monoclinic Ag$_2$HgGeSe$_3$S in Cm | NEVPT2 | position of the ⁴A_2(⁴F) → ⁴T_1(⁴F) band of Co²⁺: 0.732 eV | Co²⁺ ⁴T_1(P) band position: 2.34 eV
tetragonal Cd$_4$ZnS$_5$ in I-4 | NEVPT2 | position of the ⁴A_2(⁴F) → ⁴T_1(⁴F) band of Co²⁺: 0.733 eV | Co²⁺ ⁴T_1(P) band position: 2.29 eV
kesterite copper zinc germanium sulfide | NEVPT2 | position of the ⁴A_2(⁴F) → ⁴T_1(⁴F) band of Co²⁺: 0.944 eV | Co²⁺ ⁴T_1(P) band position: 2.42 eV
trigonal MgCdSeS in P3m1 | NEVPT2 | position of the ⁴A_2(⁴F) → ⁴T_1(⁴F) band of Co²⁺: 0.67 eV | Co²⁺ ⁴T_1(P) band position: 2.27 eV
CdZnSi2P4 in I-4 | NEVPT2 | position of the ⁴A_2(⁴F) → ⁴T_1(⁴F) band of Co²⁺: 1.023 eV | Co²⁺ ⁴T_1(P) band position: 2.44 eV
orthorhombic CsLuCdTe$_3$ in Cmcm, ion: Co2+, site: Cd | NEVPT2 | position of the ⁴A_2(⁴F) → ⁴T_1(⁴F) band of Co²⁺: 0.611 eV | Co²⁺ ⁴T_1(P) band position: 2.19 eV
MgZnS2 in P-4m2 | NEVPT2 | position of the ⁴A_2(⁴F) → ⁴T_1(⁴F) band of Co²⁺: 0.824 eV | Co²⁺ ⁴T_1(P) band position: 2.35 eV